| formula | symmetry | functional | hyperbolic window width [eV] | average interband dielectric loss factor ε″ over the 800–2500 nm band |
|---|---|---|---|---|
| La2Ag6In | P-3m1, No. 164 | r2SCAN meta-GGA | 0.00 | 41 |
| Mg3RhIn3 | C2/m, No. 12 | r2SCAN meta-GGA | 0.00 | 50 |
| Mg4GaSn | C2/m | r2SCAN meta-GGA | 0.00 | 47 |
| LaAg3In2 | Cmmm, No. 65 | r2SCAN meta-GGA | 0.00 | 29 |
| ZrNbB4 | Immm, No. 71 | r2SCAN meta-GGA | 0.00 | 30 |
| BaZn6Ga12 | R-3m | r2SCAN meta-GGA | 0.00 | 101 |
| Ag2Ga4Al3 | P-1, No. 2 | r2SCAN meta-GGA | 0.00 | 89 |
| Ca4Pt2N | I4/mmm, No. 139 | r2SCAN meta-GGA | 0.00 | 6.3 |
| CaRhZn2Ga | Imm2 | r2SCAN meta-GGA | 0.00 | 40 |
| Y3ScIn4 | P4/mmm, No. 123 | r2SCAN meta-GGA | 0.00 | 35 |
| La2Pd3AuGa4 | P-4m2, No. 115 | r2SCAN meta-GGA | 0.00 | 40 |
| Sc3Pt4Zn | P4/mmm | r2SCAN meta-GGA | 0.00 | 24 |
| BaIn6Bi4 | P-6m2, No. 187 | r2SCAN+rVV10 | 0.00 | 51 |
| MgAg4Ga2 | I4/mmm, No. 139 | r2SCAN meta-GGA | 0.00 | 61 |
| V12Rh3Ga | Pmmm, No. 47 | r2SCAN meta-GGA | 0.00 | 75 |
| Y6MgNi2 | Immm | r2SCAN meta-GGA | 0.00 | 38 |
| VRh6Sn | P4/mmm, No. 123 | r2SCAN meta-GGA | 0.00 | 62 |
| NiAs-type NiPo | - | r2SCAN meta-GGA | 0.00 | 32 |
| Ca3Pt3Ge | C2/m, No. 12 | r2SCAN meta-GGA | 0.00 | 32 |
| BaCaPd | Pmma, No. 51 | r2SCAN+rVV10 | 0.00 | 33 |
| Ca2YAg3 | Cmmm, No. 65 | r2SCAN meta-GGA | 0.00 | 23 |
| Mg2Ni3Ir | R-3m, No. 166 | r2SCAN meta-GGA | 0.00 | 51 |
| Sc6InGa5 | Immm | r2SCAN meta-GGA | 0.00 | 30 |
| Ca2Cu7Ga | P-4m2 | r2SCAN meta-GGA | 0.00 | 44 |
| Y3Se2S2 | C2/m, No. 12 | r2SCAN+rVV10 | 0.12 | 3.2 |
| LaCuIn6 | P4/mmm, No. 123 | r2SCAN meta-GGA | 0.00 | 45 |
| CaNi2Zn3 | P6/mmm, No. 191 | r2SCAN meta-GGA | 0.00 | 32 |
| Mg4In4Sn | I4/mmm, No. 139 | r2SCAN meta-GGA | 0.00 | 66 |
| Sc4Mg3Zr | P4/mmm, No. 123 | r2SCAN meta-GGA | 0.00 | 37 |
| Sr2NiIr3Ga4 | P-4m2, No. 115 | r2SCAN meta-GGA | 0.00 | 42 |
| MgZnGa | Amm2, No. 38 | r2SCAN meta-GGA | 0.00 | 45 |
| Sr2AuSi | P21/m, No. 11 | r2SCAN meta-GGA | 0.00 | 15 |